Calculated properties

With r2SCAN+U, we obtain for LiFe2O6P [C222, #21] an energy of formation of -2.1 eV/atom.